Crystal, Symmetry, Case, Functional, Remark, WF [eV]
LaY5Bi6, C2/m, "(010) surface, 13.4 Å film", DFT-PBEsol, -, 3.9
trigonal RuNi3Cu2(11-20) surface, P3m1, 7.6 Å thick film, DFT-r2SCAN, doubtful, 4.2
rhombohedral Fe3Ga2(11-20) surface, R-3m, 8.1 Å thick film, DFT-PBEsol, -, 4.8
monoclinic TaPtSe2Te2, Pm, "nanosheet, 2-layer-thick film", DFT-r2SCAN, doubtful, 4.5
orthorhombic InPd4Sb3(010) surface, Imm2, 5.6 Å thick film, DFT-r2SCAN, -, 4.8
cubic manganese aluminum (MnAl), Pm-3m, "(110) surface, 14.4 Å thick film", optB86b-vdW, -, 4.6
tetragonal HfTi2C3(110) surface, I4/mmm, 13.3 Å thick film, DFT-HSE06, -, 4.4
rhombohedral SnAsSe3, R3m, "nanosheet, 2-layer-thick film", rev-vdW-DF2, -, 5.3